According to DD-PBE0 on HSE06 geometries, the Mn-vacancy pair (MnGa–VGa) in wurtzite gallium nitride (charge +1, spin 2, about C1 symmetry, nucleus: Ga with 4 N at 1.93 to 1.97 Å, 6.1 Å from the atom with the most spin) (remark: a state with opposed spins is lower; the ground state is unsure; the isotropic part lacks core polarization) has an A$_{iso}$(⁶⁹Ga) of -22.0 MHz and an axial hyperfine coupling constant b of ⁶⁹Ga (with A∥ = a + 2b) of 0.18 MHz.